Relaxed structures from a DFT study of interstitial H in amorphous Sn-Zn oxide (Sn:Zn = 1:1)

They can include metastable forms and reference structures, such as a clean host or a free molecule. Learned potentials proposed many of the starting structures, and made any amorphous part.

A periodic cell (HO93Sn31Zn31, charge +1), relaxed in HSE06:
156
Lattice="12.501 0 0 0 12.501 0 0 0 12.501" pbc="T T T"
Zn 2.723 0.484 0.221
Zn 5.096 3.109 0.229
O 1.298 11.65 0.176
O 10.259 3.843 0.331
Zn 10.61 9.401 0.318
O 5.748 1.126 0.384
Zn 1.217 9.648 0.364
O 8.185 5.55 0.728
O 1.262 7.02 0.703
Zn 4.584 10.613 0.736
O 11.133 0.473 0.77
Sn 11.819 2.558 0.84
O 3.346 2.269 0.881
Zn 2.294 3.93 0.904
Sn 8.471 3.529 1.143
O 0.395 4.179 1.204
Sn 7.232 12.484 1.155
O 8.583 1.526 1.327
O 4.562 7.13 1.331
O 2.742 9.354 1.543
O 11.981 9.996 1.525
O 6.33 10.7 1.611
O 10.772 6.6 1.652
Sn 0.217 12.025 1.776
O 3.757 12.119 1.776
O 0.83 1.475 1.877
Zn 6.368 7.056 1.912
O 7.825 8.257 1.942
O 8.813 11.481 1.977
Sn 0.115 5.941 2.086
Sn 2.808 7.413 2.163
O 5.299 3.219 2.261
Sn 4.597 1.305 2.416
O 2.411 5.379 2.446
Sn 9.943 0.615 2.557
O 10.984 2.37 2.71
Zn 9.33 7.358 2.864
Zn 2.977 10.693 2.929
O 6.458 0.625 2.99
Sn 7.64 9.956 2.979
O 8.237 3.868 3.086
O 0.896 7.47 3.197
Zn 11.291 9.735 3.363
O 1.382 11.625 3.4
O 11.364 11.873 3.412
Zn 0.403 2.238 3.609
O 11.739 5.023 3.641
O 6.377 6.029 3.557
Sn 6.245 4.112 3.716
O 9.488 9.23 3.765
Zn 9.797 4.547 4.085
O 3.287 8.006 4.067
Zn 2.915 4.774 4.224
O 3.939 1.211 4.303
O 9.261 1.059 4.362
O 4.232 10.676 4.363
O 6.609 8.764 4.485
O 9.134 6.388 4.575
O 7.728 11.212 4.63
O 1.456 3.436 4.716
Sn 7.364 0.693 4.891
O 6.549 2.564 4.917
O 4.607 4.38 4.973
O 0.078 9.563 4.953
Sn 1.366 7.804 5.122
Sn 0.289 11.733 5.075
Zn 7.191 6.798 5.17
O 0.064 1.237 5.324
Sn 4.704 8.92 5.267
Sn 0.15 4.872 5.378
Zn 8.544 9.678 5.561
Zn 10.531 1.599 5.713
O 10.718 3.737 5.716
O 1.985 5.89 5.696
Sn 3.902 12.197 5.669
Zn 4.519 2.561 5.844
O 12.166 6.837 5.846
Zn 10.238 6.863 6.079
O 5.867 0.12 6.244
O 2.029 11.466 6.161
O 5.223 7.386 6.429
O 2.625 8.633 6.453
Zn 1.394 2.231 6.566
Zn 7.312 3.3 6.627
O 7.333 5.31 6.635
O 8.174 1.524 6.679
O 9.884 8.705 6.667
Zn 11.617 9.555 6.727
O 11.586 11.586 6.66
O 3.237 1.331 6.801
Zn 5.195 5.303 6.841
O 4.603 10.456 6.89
O 0.385 4.059 7.18
O 7.527 9.74 7.245
O 5.457 3.387 7.327
O 10.695 1.671 7.725
Sn 2.269 10.153 7.711
Sn 6.389 11.26 7.658
Sn 10.877 3.745 7.77
Zn 1.866 5.461 7.803
O 10.197 5.74 7.822
H 10.259 11.201 7.912
Zn 4.145 7.685 8.02
Zn 12.142 0.301 8.232
O 0.443 9.517 8.153
O 8.885 3.514 8.334
O 3.857 5.833 8.349
Sn 8.216 5.465 8.548
Sn 8.943 8.855 8.499
Sn 8.728 1.472 8.642
O 1.04 1.666 8.618
O 7.766 7.339 8.649
O 8.002 12.07 8.59
O 10.12 10.64 8.694
Zn 3 1.137 8.797
O 2.453 3.788 9.009
O 3.401 9.086 9.034
O 2.732 11.631 8.989
Zn 5.694 3.045 9.15
O 0.877 6.406 9.226
Zn 11.403 6.387 9.316
O 10.706 8.263 9.382
O 5.551 11.522 9.44
O 6.54 4.826 9.483
O 11.59 3.986 9.582
O 7.049 1.773 9.766
O 12.426 11.755 9.822
Sn 11.863 9.857 9.877
O 4.383 1.85 10.014
Sn 0.811 3.189 10.046
O 8.033 9.659 10.141
O 9.781 0.709 10.225
Sn 3.459 5.03 10.214
Sn 3.943 10.598 10.218
Sn 8.864 11.44 10.401
O 8.836 5.572 10.63
Sn 5.766 0.611 10.838
O 3.078 6.854 10.944
Zn 11.564 0.266 11.221
Sn 1.072 6.838 11.187
O 0.582 8.871 11.189
O 11.69 6.169 11.324
O 1.832 4.479 11.414
Sn 6.944 5.224 11.407
O 10.517 10.68 11.351
O 0.095 2.018 11.529
O 4.852 4.634 11.539
Zn 7.824 8.302 11.471
O 4.089 12.083 11.548
O 6.406 7.099 11.691
O 4.523 9.483 11.699
O 7.387 12.035 11.657
Zn 4.554 7.593 11.946
O 9.544 8.009 12.197
O 7.042 3.425 12.277
Sn 9.985 6.049 12.315

A periodic cell (HO93Sn31Zn31, charge -1), relaxed in r2SCAN:
156
Lattice="12.501 0 0 0 12.501 0 0 0 12.501" pbc="T T T"
O 1.312 11.655 0.129
Zn 5.108 3.104 0.195
Zn 1.235 9.649 0.31
O 5.76 1.13 0.363
O 10.196 3.938 0.436
Zn 10.627 9.371 0.377
O 1.281 7.047 0.706
Zn 4.561 10.691 0.687
O 11.103 0.41 0.84
O 8.078 5.585 0.779
O 3.369 2.332 0.894
Sn 11.749 2.587 0.877
Zn 2.305 3.978 0.887
Sn 7.243 12.471 1.13
Sn 8.395 3.538 1.187
O 0.392 4.187 1.199
O 8.589 1.53 1.344
O 4.605 7.141 1.345
O 2.748 9.374 1.514
O 12.022 9.962 1.548
O 6.313 10.685 1.583
O 10.769 6.66 1.665
O 3.706 12.164 1.708
O 0.835 1.489 1.818
Zn 6.481 6.937 1.771
Sn 0.249 12.013 1.751
O 7.857 8.254 1.926
O 8.805 11.457 1.993
Sn 0.118 5.965 2.076
O 5.405 3.221 2.22
Sn 2.836 7.44 2.167
Sn 4.589 1.318 2.379
O 2.432 5.398 2.427
Sn 9.954 0.583 2.581
O 10.982 2.369 2.756
Zn 9.353 7.375 2.897
Zn 3.032 10.716 2.885
O 6.452 0.601 2.98
Sn 7.627 9.944 2.978
O 8.25 3.86 3.147
O 0.895 7.49 3.203
Zn 11.311 9.708 3.382
O 1.432 11.632 3.375
O 11.388 11.842 3.424
O 6.39 6.058 3.526
Zn 0.485 2.232 3.561
O 11.724 5.023 3.614
Sn 6.248 4.135 3.736
O 9.495 9.231 3.782
Zn 9.824 4.517 4.114
O 3.282 8.046 4.078
Zn 2.931 4.815 4.204
O 3.922 1.231 4.28
O 4.282 10.695 4.323
O 9.278 1.036 4.39
O 6.641 8.74 4.504
O 1.508 3.452 4.635
O 9.157 6.375 4.583
O 7.712 11.193 4.652
Sn 7.358 0.687 4.89
O 6.508 2.548 4.914
O 4.605 4.404 4.97
O 0.051 9.569 4.99
Sn 0.32 11.733 5.04
Zn 7.226 6.795 5.15
Sn 1.324 7.82 5.152
O 0.121 1.26 5.261
Sn 0.175 4.846 5.339
Sn 4.724 8.924 5.268
Zn 8.528 9.647 5.583
Zn 10.605 1.536 5.71
O 10.762 3.704 5.716
O 2.004 5.899 5.668
Sn 3.912 12.204 5.655
Zn 4.492 2.581 5.836
O 12.158 6.791 5.84
Zn 10.258 6.851 6.106
O 2.048 11.452 6.139
O 5.864 0.125 6.248
O 5.194 7.367 6.437
O 2.6 8.618 6.498
Zn 1.385 2.171 6.589
Zn 7.311 3.298 6.607
O 7.359 5.29 6.599
O 11.586 11.695 6.59
O 8.156 1.547 6.671
O 9.868 8.67 6.662
O 3.259 1.334 6.801
Zn 5.206 5.336 6.844
Zn 11.429 9.772 6.806
O 4.609 10.424 6.866
O 0.461 4.015 7.129
O 5.454 3.418 7.305
O 7.502 9.669 7.251
Sn 6.395 11.219 7.638
O 10.708 1.638 7.71
Sn 2.19 10.166 7.728
Sn 10.964 3.697 7.798
Zn 1.843 5.357 7.832
O 10.253 5.694 7.82
Zn 3.987 7.674 7.964
O 0.36 9.537 8.126
Zn 12.063 0.205 8.267
O 3.833 5.816 8.317
O 8.949 3.497 8.366
O 1.008 1.581 8.517
Sn 8.267 5.436 8.532
Sn 8.972 8.837 8.544
Sn 8.754 1.439 8.621
O 7.786 7.302 8.607
O 7.984 12.053 8.559
Zn 2.983 1.156 8.826
O 10.12 10.535 8.78
O 2.485 3.724 9.023
O 3.331 9.08 9.041
O 2.728 11.652 8.974
Zn 5.713 3.046 9.119
O 0.918 6.429 9.204
Zn 11.455 6.295 9.34
O 6.547 4.83 9.45
O 10.707 8.115 9.435
O 5.544 11.5 9.416
O 11.789 3.968 9.562
O 7.085 1.795 9.742
Sn 11.775 9.817 9.885
O 12.426 11.72 9.874
O 4.447 1.84 9.97
O 9.775 0.674 10.214
Sn 0.923 2.951 10.165
Sn 3.462 5.022 10.2
O 7.937 9.622 10.17
Sn 3.929 10.592 10.205
Sn 8.91 11.364 10.328
O 8.843 5.55 10.659
Sn 5.817 0.593 10.8
O 3.114 6.876 10.92
H 2.103 1.735 11.019
Sn 1.091 6.795 11.189
O 0.57 8.842 11.18
Zn 11.498 0.202 11.265
O 1.844 4.552 11.444
Sn 6.931 5.231 11.385
O 11.702 6.117 11.371
O 12.19 2.047 11.531
O 4.866 4.651 11.545
O 10.509 10.682 11.456
O 4.109 12.09 11.533
Zn 7.797 8.354 11.562
O 7.421 12.022 11.63
O 6.403 7.114 11.732
O 4.548 9.489 11.695
Zn 4.542 7.606 11.964
O 7.061 3.403 12.226
O 9.541 8.016 12.2
Sn 9.97 6.051 12.34
Zn 2.654 0.634 12.491

A periodic cell (HO93Sn31Zn31, charge -1), relaxed in HSE06:
156
Lattice="12.501 0 0 0 12.501 0 0 0 12.501" pbc="T T T"
Zn 2.682 0.604 0.021
Zn 5.105 3.096 0.192
O 1.318 11.66 0.162
O 5.773 1.121 0.343
Zn 1.218 9.659 0.324
O 10.2 3.931 0.436
Zn 10.615 9.386 0.359
O 1.257 7.025 0.721
Zn 4.599 10.704 0.661
O 11.099 0.415 0.847
O 8.093 5.58 0.766
O 3.375 2.316 0.908
Sn 11.749 2.587 0.881
Zn 2.295 3.973 0.894
Sn 7.257 12.484 1.119
Sn 8.406 3.546 1.183
O 0.385 4.18 1.234
O 8.589 1.54 1.346
O 4.584 7.146 1.351
O 2.724 9.35 1.525
O 12.003 9.984 1.546
O 6.336 10.705 1.578
O 10.76 6.638 1.675
O 3.737 12.156 1.706
O 0.816 1.491 1.827
Zn 6.436 6.974 1.838
Sn 0.234 12.026 1.757
O 7.832 8.26 1.952
O 8.803 11.477 1.995
Sn 0.103 5.958 2.087
O 5.397 3.206 2.228
Sn 2.816 7.43 2.172
Sn 4.604 1.308 2.38
O 2.442 5.4 2.433
Sn 9.951 0.592 2.579
O 10.973 2.366 2.744
Zn 9.336 7.38 2.904
Zn 3.018 10.716 2.867
O 6.465 0.61 2.969
Sn 7.627 9.96 2.976
O 8.24 3.874 3.131
O 0.895 7.467 3.212
Zn 11.309 9.736 3.386
O 1.42 11.636 3.368
O 11.39 11.861 3.427
Zn 0.466 2.243 3.566
O 11.725 5.03 3.634
O 6.385 6.033 3.551
Sn 6.242 4.116 3.731
O 9.489 9.246 3.768
Zn 9.811 4.537 4.128
O 3.275 8.038 4.078
Zn 2.927 4.813 4.218
O 3.948 1.204 4.271
O 4.256 10.683 4.323
O 9.275 1.034 4.383
O 6.618 8.759 4.484
O 9.146 6.389 4.601
O 7.716 11.202 4.635
O 1.491 3.459 4.65
Sn 7.364 0.687 4.882
O 6.53 2.547 4.91
O 4.609 4.378 4.964
O 0.068 9.571 4.981
Sn 0.337 11.734 5.039
Sn 1.327 7.815 5.147
Zn 7.202 6.789 5.172
O 0.124 1.251 5.258
Sn 4.719 8.924 5.251
Sn 0.174 4.857 5.35
Zn 8.542 9.663 5.573
Sn 3.921 12.188 5.648
Zn 10.606 1.548 5.705
O 10.76 3.712 5.729
O 1.993 5.904 5.669
Zn 4.51 2.561 5.838
O 12.165 6.798 5.839
Zn 10.263 6.858 6.119
O 2.06 11.442 6.138
O 5.874 0.103 6.228
O 5.196 7.369 6.411
O 2.589 8.618 6.491
Zn 1.385 2.173 6.581
Zn 7.311 3.293 6.616
O 7.358 5.284 6.625
O 11.618 11.687 6.585
O 8.153 1.536 6.67
O 9.883 8.687 6.659
O 3.268 1.312 6.783
Zn 11.462 9.766 6.806
O 4.629 10.418 6.845
Zn 5.206 5.317 6.867
O 0.447 4.03 7.13
O 7.519 9.682 7.241
O 5.457 3.401 7.313
Sn 6.403 11.216 7.624
O 10.701 1.643 7.707
Sn 2.197 10.157 7.722
Sn 10.964 3.694 7.803
O 10.258 5.683 7.834
Zn 1.827 5.36 7.856
Zn 4.007 7.672 7.947
O 0.376 9.55 8.146
Zn 12.072 0.21 8.263
O 3.835 5.825 8.344
O 8.955 3.493 8.365
O 1.018 1.59 8.507
Sn 8.277 5.432 8.541
Sn 8.987 8.852 8.528
Sn 8.752 1.437 8.612
O 7.834 7.302 8.591
O 7.978 12.056 8.552
Zn 2.985 1.139 8.815
O 10.122 10.544 8.776
O 2.474 3.752 9.041
O 3.358 9.089 9.019
O 2.734 11.63 8.97
Zn 5.724 3.042 9.132
O 0.91 6.431 9.236
Zn 11.445 6.314 9.35
O 10.711 8.143 9.43
O 5.557 11.488 9.4
O 6.576 4.822 9.455
O 11.798 3.941 9.555
O 7.097 1.783 9.745
Sn 11.772 9.833 9.886
O 12.413 11.727 9.881
O 4.463 1.808 9.953
O 7.952 9.622 10.147
O 9.761 0.67 10.196
Sn 0.928 2.949 10.165
Sn 3.43 5.043 10.221
Sn 3.948 10.59 10.186
Sn 8.905 11.365 10.309
O 8.841 5.556 10.664
Sn 5.83 0.582 10.787
H 2.106 1.766 10.983
O 3.084 6.875 10.955
Sn 1.066 6.802 11.21
O 0.539 8.843 11.196
Zn 11.476 0.224 11.259
Sn 6.934 5.226 11.384
O 11.684 6.123 11.378
O 10.492 10.684 11.436
O 12.197 2.056 11.544
O 1.831 4.549 11.457
O 4.865 4.624 11.503
Zn 7.808 8.32 11.51
O 4.128 12.079 11.515
O 7.428 12.02 11.621
O 6.395 7.098 11.69
O 4.518 9.491 11.685
Zn 4.545 7.609 11.967
O 7.056 3.422 12.247
O 9.529 8.007 12.223
Sn 9.961 6.051 12.35

A periodic cell (HO93Sn31Zn31, charge -1), relaxed in r2SCAN:
156
Lattice="12.501 0 0 0 12.501 0 0 0 12.501" pbc="T T T"
Zn 2.844 0.259 0.161
Zn 5.015 3.037 0.191
O 10.194 3.892 0.289
Zn 10.55 9.209 0.281
Zn 1.122 9.531 0.388
O 5.83 1.132 0.48
O 8.089 5.523 0.746
O 1.34 7.056 0.662
O 11.255 0.653 0.77
Sn 11.804 2.704 0.802
Zn 4.702 10.497 0.756
O 3.346 2.118 0.89
O 0.446 4.319 0.986
Sn 8.417 3.495 1.136
Sn 7.322 12.454 1.157
O 8.656 1.507 1.298
O 4.606 7.133 1.336
O 11.95 9.701 1.432
Zn 2.186 3.55 1.495
O 10.77 6.605 1.59
O 2.725 9.36 1.554
O 6.424 10.666 1.623
Zn 6.528 6.917 1.665
Sn 0.65 12.305 1.734
O 3.822 12.003 1.784
O 0.871 1.898 2.018
Sn 0.151 6.01 2.012
O 7.904 8.2 1.992
O 8.922 11.465 1.974
Sn 2.861 7.408 2.185
O 5.252 3.209 2.254
Sn 4.679 1.224 2.388
Sn 10.069 0.613 2.516
O 2.395 5.333 2.529
O 10.889 2.517 2.697
Zn 9.456 7.384 2.868
O 6.547 0.605 3.007
Sn 7.753 9.925 2.967
Zn 3.011 10.62 2.976
O 8.233 3.825 3.088
O 0.932 7.512 3.179
Zn 11.366 9.79 3.242
O 11.61 11.941 3.255
O 6.38 6.027 3.447
O 11.851 4.976 3.543
O 1.672 11.891 3.545
Zn 0.151 2.444 3.744
Sn 6.233 4.109 3.697
O 9.582 9.244 3.779
Zn 9.886 4.45 3.966
O 3.302 8.064 4.106
O 4.039 1.231 4.294
Zn 2.923 4.827 4.324
O 9.344 0.919 4.351
O 4.31 10.665 4.382
O 9.224 6.321 4.499
O 6.69 8.675 4.598
O 7.709 11.156 4.63
O 1.474 3.483 4.799
Sn 7.397 0.659 4.897
O 6.594 2.575 4.93
O 0.067 9.676 4.937
O 4.632 4.42 5
Zn 7.314 6.753 5.007
Sn 0.367 11.812 5.032
Sn 1.324 7.921 5.122
O 0.026 1.312 5.334
Sn 0.146 4.952 5.377
Sn 4.75 8.914 5.354
Zn 8.425 9.608 5.582
O 10.798 3.901 5.663
O 1.976 5.996 5.691
Sn 3.906 12.22 5.661
Zn 4.55 2.586 5.848
O 12.127 6.906 5.782
Zn 10.502 1.047 5.891
Zn 10.214 6.877 6.061
O 2.031 11.529 6.204
O 5.878 0.111 6.269
O 2.533 8.668 6.537
O 11.492 11.773 6.527
O 8.242 1.466 6.633
Zn 1.374 2.256 6.571
Zn 7.37 3.326 6.607
O 7.323 5.425 6.596
O 5.075 7.401 6.601
O 9.827 8.71 6.636
Zn 11.419 9.81 6.748
O 3.257 1.393 6.783
Zn 5.2 5.373 6.842
O 4.554 10.448 6.926
O 0.412 4.164 7.235
O 5.517 3.431 7.312
O 7.443 9.704 7.275
Sn 10.838 3.76 7.676
Zn 1.767 5.653 7.722
Sn 6.328 11.24 7.736
O 10.67 1.68 7.76
O 10.136 5.771 7.787
Sn 2.229 10.248 7.764
Zn 3.88 7.684 8.11
O 0.33 9.731 8.109
O 8.798 3.539 8.191
Zn 12.051 0.207 8.329
O 3.693 5.761 8.29
O 0.914 1.627 8.509
Sn 8.171 5.511 8.537
Sn 8.951 8.94 8.502
Sn 8.737 1.468 8.633
O 7.945 12.099 8.628
Zn 3.021 1.287 8.795
O 10.149 10.637 8.762
O 7.8 7.389 8.928
O 2.761 11.775 8.976
Zn 5.678 3.035 9.132
O 2.601 3.412 9.105
O 0.794 6.557 9.097
O 3.242 9.142 9.128
Zn 11.349 6.363 9.289
O 6.433 4.883 9.43
O 10.657 8.189 9.364
O 11.476 3.973 9.528
O 5.474 11.502 9.485
O 7.114 1.862 9.775
Sn 0.734 3.172 9.93
Sn 11.753 9.831 9.886
O 12.465 11.757 9.997
O 4.484 1.824 10.084
O 7.919 9.722 10.108
O 9.809 0.73 10.23
Sn 3.405 4.944 10.163
Sn 3.756 10.653 10.382
Sn 8.945 11.402 10.357
O 8.77 5.411 10.621
Sn 5.893 0.578 10.823
O 3.097 6.84 10.837
H 1.31 11.381 10.967
O 1.599 4.683 11.093
Sn 1.052 6.772 11.118
Zn 7.729 8.161 11.137
O 0.446 8.774 11.172
Zn 11.475 0.335 11.287
O 11.635 6.136 11.285
Sn 6.858 5.149 11.383
O 0.112 2.062 11.504
O 4.779 4.575 11.542
O 10.499 10.663 11.458
O 2.007 11.055 11.603
O 4.616 9.435 11.688
O 4.362 12.066 11.678
O 7.499 12.072 11.658
O 6.365 7.027 11.785
Zn 4.486 7.562 11.933
O 9.395 7.929 12.07
O 6.99 3.358 12.257
Sn 9.923 6.013 12.268

A periodic cell (HO93Sn31Zn31, charge -1), relaxed in HSE06:
156
Lattice="12.501 0 0 0 12.501 0 0 0 12.501" pbc="T T T"
Zn 2.868 0.256 0.161
Zn 5.02 3.03 0.193
O 10.198 3.894 0.302
Zn 10.554 9.223 0.254
Zn 1.115 9.538 0.39
O 5.84 1.124 0.464
O 8.099 5.525 0.745
O 1.315 7.035 0.674
Zn 4.764 10.54 0.711
O 11.251 0.672 0.773
Sn 11.803 2.707 0.808
O 3.358 2.11 0.914
O 0.438 4.314 1.014
Sn 8.424 3.512 1.139
Sn 7.347 12.483 1.141
O 8.663 1.529 1.306
O 4.581 7.13 1.345
O 11.939 9.708 1.425
Zn 2.183 3.544 1.516
O 10.762 6.587 1.601
O 2.69 9.334 1.57
O 6.467 10.696 1.603
Zn 6.494 6.93 1.705
Sn 0.647 12.32 1.744
O 3.851 11.996 1.775
O 0.866 1.902 2.019
Sn 0.137 6.004 2.022
O 7.868 8.215 2.021
O 8.934 11.497 1.968
Sn 2.84 7.4 2.191
O 5.266 3.186 2.261
Sn 4.699 1.211 2.385
Sn 10.076 0.63 2.518
O 2.404 5.335 2.538
O 10.895 2.515 2.696
Zn 9.438 7.394 2.867
Sn 7.78 9.957 2.947
O 6.565 0.611 2.996
Zn 3.018 10.621 2.954
O 8.23 3.838 3.081
O 0.927 7.489 3.19
Zn 11.373 9.809 3.236
O 11.619 11.963 3.25
O 6.376 5.997 3.462
O 1.67 11.885 3.538
O 11.853 4.985 3.559
Zn 0.151 2.45 3.748
Sn 6.23 4.088 3.696
O 9.58 9.26 3.751
Zn 9.876 4.48 3.984
O 3.293 8.046 4.112
O 9.344 0.907 4.35
O 4.066 1.193 4.284
Zn 2.921 4.84 4.342
O 4.292 10.64 4.387
O 9.217 6.342 4.512
O 6.673 8.67 4.622
O 7.707 11.155 4.608
O 1.462 3.495 4.811
Sn 7.402 0.655 4.89
O 6.612 2.569 4.926
O 0.078 9.679 4.93
O 4.635 4.393 4.993
Zn 7.299 6.743 5.016
Sn 0.386 11.806 5.028
Sn 1.323 7.918 5.118
O 0.042 1.298 5.326
Sn 0.144 4.959 5.387
Sn 4.74 8.9 5.351
Zn 8.383 9.589 5.575
O 10.802 3.922 5.677
O 1.963 6.002 5.699
Sn 3.917 12.198 5.652
Zn 4.563 2.565 5.848
O 12.133 6.909 5.783
Zn 10.518 1.028 5.883
Zn 10.221 6.886 6.073
O 2.045 11.519 6.197
O 5.886 0.083 6.251
O 2.512 8.671 6.532
O 11.514 11.774 6.512
O 8.228 1.454 6.633
Zn 1.373 2.251 6.567
Zn 7.364 3.32 6.616
O 7.324 5.421 6.617
O 5.047 7.39 6.596
O 9.818 8.723 6.631
Zn 11.42 9.818 6.747
O 3.265 1.372 6.766
Zn 5.199 5.358 6.856
O 4.566 10.438 6.911
O 0.404 4.179 7.238
O 5.514 3.421 7.318
O 7.446 9.713 7.288
O 10.66 1.686 7.744
Sn 10.838 3.759 7.679
Zn 1.745 5.668 7.735
Sn 6.324 11.236 7.729
O 10.135 5.763 7.8
Sn 2.228 10.243 7.757
Zn 3.88 7.676 8.115
O 0.333 9.751 8.114
O 8.806 3.533 8.191
Zn 12.053 0.216 8.33
O 3.669 5.755 8.326
O 0.911 1.64 8.508
Sn 8.181 5.505 8.543
Sn 8.958 8.953 8.494
Sn 8.735 1.464 8.62
O 7.932 12.101 8.626
Zn 3.026 1.281 8.782
O 10.148 10.644 8.752
O 7.839 7.386 8.922
O 2.765 11.76 8.962
Zn 5.693 3.034 9.144
O 0.785 6.57 9.12
O 3.249 9.151 9.115
O 2.599 3.396 9.166
Zn 11.34 6.385 9.296
O 6.461 4.877 9.432
O 10.661 8.216 9.355
O 11.48 3.955 9.519
O 5.477 11.486 9.475
O 7.131 1.851 9.777
Sn 0.727 3.17 9.936
Sn 11.754 9.847 9.88
O 12.459 11.762 10
O 4.506 1.789 10.06
O 7.94 9.718 10.102
O 9.807 0.721 10.202
Sn 3.369 4.953 10.19
Sn 8.943 11.402 10.336
Sn 3.753 10.655 10.37
O 8.766 5.421 10.632
Sn 5.908 0.561 10.801
O 3.07 6.833 10.876
H 1.319 11.393 10.96
O 1.562 4.695 11.091
Sn 1.028 6.777 11.134
Zn 7.746 8.132 11.108
O 0.426 8.779 11.174
Zn 11.464 0.346 11.286
O 11.615 6.149 11.291
Sn 6.86 5.149 11.38
O 10.49 10.668 11.432
O 0.101 2.079 11.509
O 4.78 4.546 11.504
O 2.017 11.066 11.585
O 7.513 12.082 11.646
O 4.594 9.441 11.68
O 4.381 12.058 11.662
O 6.358 7.014 11.761
Zn 4.485 7.568 11.941
O 9.387 7.923 12.091
O 6.992 3.382 12.277
Sn 9.916 6.015 12.279
